Calculated properties

Formula	Symmetry	Case	Method	Remark	Result
gaseous Ru(C5Me5)(C10H11) (C10H11 has SMILES [CH2-]C(C)=Cc1ccccc1)	-	from the crystal with space group P21/c, 4 formula units per primitive cell	rev-vdW-DF2	-	permanent dipole moment 2.04 D; mean Ru–C bond distance 2.209 Å
pristine W(110)	-	reaction Hf(MeCp)2Me(OMe) → C14H19HfO* + H* (by C-H scission; Hf(MeCp)2Me(OMe) = methoxo(methyl)bis(methylcyclopentadienyl)hafnium) at a full inhibitor layer of 3-hexyne (bound by hexyne → C6H9* + ½ H2; 3.4 per nm²), 1.48 nm² cell	r²SCAN+rVV10	not checked against measurements	ΔETS (vs. separated reactants) 1.27 eV; activation energy Ea referenced to the adsorbed state 2.01 eV; increase in TS energy caused by the inhibitor, relative to the uninhibited surface, each at its best site 4.21 eV
the reaction Co(tmeda)Cl2* → CoCl2* + tmeda* on Si-terminated CoSi2(111)	-	tmeda: tetramethylethylenediamine	rev-vdW-DF2	this method missed its lab check; the barrier may be far too high, as the path may not begin at the reactant's lowest pose; only an estimate, as no saddle converged	ETS − EIS, with the adsorbed reactant as initial state 0.31 eV; apparent activation energy relative to the gas-phase reactant -1.66 eV
bare Mo(110) versus amorphous Si3N4 with 4.3 NH2 and 4.3 NH per nm²	-	initial uptake of MoCl5 after the inhibitor imidazole (100 Pa; a full layer wherever it stays), precursor at 10 Pa	transition-state theory on optB88-vdW//r²SCAN+rVV10 (no better than guessing on published processes)	r2SCAN+rVV10 missed its lab check on sticking probabilities; first steps on ideal surfaces, not a film's selectivity; one patch of a glass that a learned potential made; the slab has a lower form; this approach missed its lab check on selectivity; uptake on Mo(110) may be too high; uptake on Si3N4 is rough	log10 of the uptake rate ratio of Mo(110) to Si3N4 at 250 °C 0.0; log10 of the uptake rate ratio of Mo(110) to Si3N4 at 400 °C 0.0; log10 of the uptake rate ratio of Mo(110) to Si3N4 at 550 °C 0.4
gas-phase formation of TiClI3 and SiH2ClI from TiI4 and SiH2Cl2 via ligand exchange	-	-	ωB97X-D3(BJ)	-	Ti–I bond distance (reacting bond, first reactant) 2.49 Å; Ti-I Mayer BO (reacting bond, reactant 1) 1.33; q_Hirshfeld(Ti) in the first reactant 0.17 e; reacting Si-Cl bond distance in reactant 2 2.04 Å; Mayer bond order of the second reactant's reacting silicon–chlorine bond 1.18; Hirshfeld atomic charge q(Si) in the second reactant 0.35 e
the aqueous conversion of [Cu(C7H6N2)(H2O)2]⁺ (T-shaped, singlet, ligand bound by 1 ring N, protonated at ring N) to [Cu(C7H6N2)(H2O)3]⁺ (seesaw, singlet, ligand bound by 1 ring N, protonated at ring N)	-	balanced by liquid water; ligand, in any protonation state: benzimidazole	ωB97M-V/SMD//B3LYP-D4 with 12 explicit outer waters and a learned potential's vibrations	not checked against measurements; unsure by about 10 kJ/mol	standard free energy change ΔG° at 25 °C 4.0 kJ/mol
free pair of neutral lithium and potassium atoms	-	lowest electronic state found	scalar-relativistic r²SCAN	-	ε_HOMO(R = 2 Å) -3.22 eV; ε_HOMO(R = 2.2 Å) -3.14 eV; ε_HOMO(R = 2.4 Å) -3.07 eV; ε_HOMO(R = 2.6 Å) -3.00 eV; ε_HOMO(R = 2.8 Å) -2.93 eV
the aqueous equilibrium [Sn(OH)4(H2O)2] + HF ⇌ [SnF(OH)3(H2O)2] + H2O	-	-	r²SCAN-D4/SMD//B3LYP-D4 with no outer waters	not checked against measurements, and ωB97M-V/SMD's mean absolute error on binding constants is 8.1 log units	log10(Keq) at T = 25 °C 8.8
lone Ru ad-atom on Mo(110)	-	-	transition-state theory on PBEsol with r²SCAN+rVV10's prefactor	the same calculation in r2SCAN+rVV10 missed its lab check on barriers	surface-diffusion hop rate per path, lowest-barrier direction, 25 °C 0.46 s⁻¹; surface-diffusion hop rate per path, lowest-barrier direction, 100 °C 160 s⁻¹; surface-diffusion hop rate per path, lowest-barrier direction, 250 °C 120000 s⁻¹; surface-diffusion hop rate per path, lowest-barrier direction, 400 °C 5e+06 s⁻¹
LaHg3	P6_3/mmc	r2SCAN structure	LAK + Boltzmann transport with a constant mean free path	not checked against measurements	three-axis-averaged transverse orbital Δρ/ρ(0) at Bℓ = 100 T nm (ℓ the mean free path) 3.5 %; three-axis-averaged transverse orbital Δρ/ρ(0) at Bℓ = 1000 T nm (ℓ the mean free path) 80 %; orbital LMR at B × MFP = 100 T nm (mean of three axes) 1.9 %; orbital LMR at B × MFP = 1000 T nm (mean of three axes) 29 %
α-cristobalite SiO2(101) with 4.9 single silanols per nm²	-	etch step (*O)SnF3 + HCl(g) → *OH + SnClF3(g) (HCl breaking the last Sn-O back bond; once the site has reacted with 2 HF; Sn in place of the reacting Si atom; the site also has a dative bond to *OH), 1.63 nm² cell	r²SCAN+rVV10	-	vacuum-referenced highest occupied eigenvalue of the slab prior to the step -8.69 eV; pre-reaction lowest unoccupied energy level of the slab with respect to vacuum -3.06 eV; highest occupied energy level of the slab relative to vacuum after the reaction step and removal of any gaseous product -8.13 eV; lowest unoccupied eigenvalue of the reacted slab, referenced to the vacuum level, with no gas-phase products present -1.56 eV
pristine Cu(100)	-	MoF6 adsorbed, 1.01 nm² cell	transition-state theory on r²SCAN+rVV10	-	kB T² d ln k_des/dT for molecular desorption at 250 °C 1.88 eV; lg(A/s⁻¹) for desorption of the undissociated molecule, T = 250 °C 15.2; decadic logarithm of the molecular desorption rate constant in s⁻¹ at 150 °C -7.3; decadic logarithm of the molecular desorption rate constant in s⁻¹ at 250 °C -2.9; decadic logarithm of the molecular desorption rate constant in s⁻¹ at 350 °C -0.1; decadic logarithm of the molecular desorption rate constant in s⁻¹ at 450 °C 2.0
oxygen vacancy near the a-HfO2/a-InGaZn4O7 interface	-	0.6 Å into the amorphous InGaZn4O7 from interface 1, total charge 0, reaction: the O vacancy + H2 → 2 H on its cations	HSE06 hybrid DFT	one path at one site in one model; the H2 is bound to the site; not checked against measurements	ETS − E(site⁰) − E(H2, gas) 1.36 eV
tetragonal lead titanate	P4mm	Si at an interstitial site	DD-RSH-CAM	a lower state may be missing; this method missed its lab check on levels	emission linewidth at room temperature for hole capture by the +3 charge state 0.63 eV
gas-phase reaction CF3CHO → CF3 + HCO	-	-	a collision-limit estimate on ωB97M(2)//PBE0-D3(BJ) with Lindemann falloff	not checked against measurements	upper-limit log10 k (k in s⁻¹) at 300 °C with 100 Pa of N2 as bath gas -13.8
asymmetric 46.4° grain boundary (12 -11 5)/(16 -3 -5) (Σ29) in fcc Rh	-	-	RPBE	not checked against measurements	grain boundary formation energy 1.41 J/m2
bare RuAl(110)	-	surface Al atom (bonded to 6 Ru and 4 Al, and to N of the adsorbate; level with the adsorbate-free surface's top heavy atom) beside intact adsorbed pyrrole, coverage 1.00 per nm²	RPBE ΔSCF on r²SCAN+rVV10 geometries	its lab check passed, but had no case like this	Al 2p3/2 core-level shift with respect to the substrate line 0.62 eV
bare Ru(0001)	-	MoO2Cl2 adsorbed on a full inhibitor layer of acetylacetone (enol) (bound by Hacac → C5H7O2* + ½ H2; 2.5 per nm²), less one molecule per cell,, 1.57 nm² cell	rev-vdW-DF2//r²SCAN+rVV10	not checked against measurements	energy change on adsorption of the intact molecule (negative if bound) -2.23 eV
amorphous indium gallium zinc oxide with an atomic ratio of In:Ga:Zn = 1:1:4	-	In atom (with a share of the trapped electrons; neighbours O at 2.08, 2.12 and 2.15 Å; nearest metal In at 2.77 Å; 4.23 Å from the defect) at interstitial H (charge -1; as a hydroxyl; nearest metals Ga at 2.5 Å, Zn at 2.7 Å, In at 2.8 Å, Ga at 3.4 Å and Zn at 3.6 Å)	LAK on r²SCAN geometries	such values missed their lab check, which had only other elements; a learned potential made the glass; metals trap two of the electrons, and in HSE06 such forms are almost never as stable as charge +1; includes a lasting rearrangement of the glass	¹¹⁵In quadrupole coupling C_Q (eQV_zz/h) -275 MHz; asymmetry ηQ of the quadrupole coupling tensor 0.43
zincblende ZnO with 4.17% Ca cation substitution	-	stress-free, one quasi-random Zn46Ca2O48 cell	HSE06 on r²SCAN+rVV10 geometries	not checked against measurements	valence-band-edge shift from the wurtzite phase, referenced to the anions 0.02 eV; ΔCBM vs. wurtzite, anion alignment -0.10 eV
o-hafnium oxide	Pca2_1	O vacancy complexed with a Si atom occupying a Hf lattice site, in its lowest form at each charge	HSE06 hybrid DFT	not checked against measurements	V_rel (q = 0) 1.1 Å³; formation energy sensitivity to equibiaxial tensile strain in the (001) plane for the defect with charge 0, ∂E_form/∂ε 19 meV/%; strain coefficient of the formation energy for uniaxial stress along [100], tension positive, charge state q = 0 -36 meV/%
polar orthorhombic (Pca21) Hf0.5Zr0.5O2 with Ga on 12.5% of the cation sites and compensating vacancies on 3.12% of the O sites	-	(111) film at +2% biaxial strain, one quasi-random Hf14Zr14Ga4O62 cell	DFT (PBEsol)	not checked against measurements; the polar phase is strongly distorted	⟨ε^S⟩, static relative permittivity 31.0; clamped out-of-plane dielectric constant of the film (static) 30.8; direction-averaged optical permittivity 5.13; εaa(0) at fixed strain, a being the long axis 21.7; static relative permittivity εr along the b axis at constant strain 31.6; clamped static relative permittivity along the polar axis c 39.7
an O vacancy near the interface of amorphous ZrO2 on amorphous Al2O3	-	1.1 Å into the amorphous Al2O3 from interface 2, at a site bonded to 2 Al + 1 Zr	HSE06 hybrid DFT	one site in one model; shallow levels aren't counted; a lower structure may be missing	stable charge state at the a-ZrO2 VBM 2 e; stable defect charge for the Fermi level at the bottom of the conduction band of amorphous ZrO2 0.00 e
TiN(001)/a-HfO2/TiN(001) stack with 5.2 extra O atoms per nm²	-	added O atom (bonded to 1 Ti at 1.80 Å and 2 Hf at 2.17 to 2.24 Å; 1.8 Å into the amorphous HfO2 from the electrode's outer plane) at interstitial O (1.8 Å into the amorphous HfO2 from the electrode's outer plane) in a stack	LAK ΔSCF on r²SCAN geometries	atoms' shifts narrowly missed their lab check; one small model of the interface; the stack has a lower, rebuilt form; includes a wider rearrangement of the stack; atoms move off their sites; the oxide's binding energies are probably too high	XPS binding energy of O 1s with respect to the Fermi level, calibrated to a single experimental line 529.80 eV
hole-induced peroxide defect (self-trapped holes, net charge +2) in amorphous In-Ga-Zn oxide of atomic ratio In:Ga:Zn = 2:3:1	-	on atoms within a few Å of an O site at the top of the valence band, originally bonded to Ga at 1.79 Å, In at 2.06 Å, Fermi level at the conduction band minimum, against the perfect film	DD-PBE0	a learned potential made the glass; not checked against measurements, and a related check on crystals missed; one site in one model	energy required to form the defect in charge state +2 3.76 eV
low-density a-InGaZnO4 (ρ = 5.53 g/cm³)	-	Zn atom (bonded to 5 O; 4.00 Å from the defect) at interstitial H (charge -1; as H on metal; nearest metals In at 2.0 Å, In at 2.0 Å, Zn at 2.4 Å, Zn at 2.9 Å and In at 3.1 Å)	HSE06 on r²SCAN geometries	such values missed their lab check; a learned potential made the glass; usually not the lowest form at this charge	⁶⁷Zn quadrupolar coupling constant C_Q -17.0 MHz
amorphous indium gallium zinc oxide with an atomic ratio of In:Ga:Zn = 2:1:1	-	Zn atom (bonded to 4 O; 3.96 Å from the defect) at an O vacancy holding one H (charge -1; as H on metal; the missing O was bonded to 4 In; nearest metals In at 1.9 Å, In at 2.4 Å, In at 2.7 Å, In at 2.9 Å and In at 3.5 Å)	r2SCAN meta-GGA	such values missed their lab check; a learned potential made the glass; it may ionize in a larger cell; metals trap two of the electrons, and in HSE06 such forms are almost never as stable as charge +1	⁶⁷Zn quadrupolar coupling constant C_Q 17.6 MHz; asymmetry ηQ of the quadrupole coupling tensor 0.70
the gas-phase addition MoO2Br2 + Si2H6 → MoO(SiH3O)(SiH3)Br2	-	-	PBE0-D3(BJ)//ωB97X-D3(BJ)	not checked against measurements	enthalpy barrier at 298 K with respect to the free reactants on the singlet potential energy surface 124.1 kJ/mol
Si(111), with one Cl on each top Si atom	-	etch step H(g) → H (on its neighbour Si), with none of the surface's bonds parted (the first reaction of H• near the Si-Si back bond of (*Si)3SiCl), 1.15 nm² cell	r²SCAN+rVV10	not checked against measurements	initial-state adsorption energy E_ads (negative values indicate binding) -0.06 eV; E(product) − E(separated reactants) -0.42 eV
dissociation of gas-phase SnOCl2⁺ into SnCl2⁺ and O	-	-	ωB97M-V//ωB97X-D3(BJ)	not checked against measurements	dissociation energy at 0 K 2.34 eV
aqueous conversion of [Cu(C2H3N)(H2O)3]⁺ (distorted tetrahedral, singlet, ligand bound by 1 N) to [Cu(C2H3N)(H2O)2]⁺ (trigonal planar, singlet, ligand bound by 1 N)	-	balanced by liquid water; ligand, in any protonation state: acetonitrile	PBE0-D3(BJ)/SMD//B3LYP-D4 with no outer waters	not checked against measurements	standard free energy change ΔG° at 25 °C -6.3 kJ/mol
reaction Ir(CH2CHCHCH2)(Cp)* + O* → Ir(CH2CHCCH2)(Cp)* + OH* on Ir(211)	-	-	optB88-vdW//rev-vdW-DF2	the same calculation in rev-vdW-DF2 missed its lab check; the barrier may be far too high, as the path may not begin at the reactant's lowest pose	E_act vs. separately adsorbed reactants 2.24 eV